crystal  space group  system  functional  result
Ge₂ON₂  Cmc2₁  -  G0W0 with spin-orbit coupling  calculated bandgap energy 5.1 eV
Zr6N5  C2/m  -  linear response in r2SCAN  electron-phonon interaction constant λ 0.62
RuIr₂ZnGa₂Ge₂  Pnn2  -  PBEsol  calculated direct band gap 0.15 eV
Ba₂BiNbO₆  C2/m  without spin polarization  HSE06  heat of formation -2.5 eV per atom
BeSeO₄  I4̄  -  r2SCAN  bulk modulus B 34 GPa
ordered Ga₀.₅Al₀.₅N  Pmc2₁  -  r2SCAN+rVV10  bulk modulus B 207 GPa
KMgCrO₄F  Pna2₁  -  r2SCAN  net magnetic moment μ 0.0 μ_B/atom
Pr2AlGe4  Pnma  wavelength: 633, thickness: 10  PBEsol  volume-normalized absorption cross-section of a small spherical particle in water, averaged over λ = 400–700 nm 12.4 μm² per μm³; volume-normalized absorption cross-section of a small spherical particle in water, averaged over λ = 700–1350 nm 4.1 μm² per μm³; mean interband contribution to Im ε between 800 and 2500 nm 44.1